Computed values

formula  case  functional  remark  reaction energy per molecule relative to the uncoated surface and gas-phase molecules (negative = favorable) [eV]  substrate work function before coating [eV]
adsorbate-free Cu(100) surface  ordered monolayer of the carboxylic acid C3H6O2 (R-COOH → RCOO* + ½ H2, R = ethyl), packing density 3.94 molecules/nm², 1 per supercell  r2SCAN+rVV10 on rev-vdW-DF2 geometries  not checked against measurements  -1.30  4.66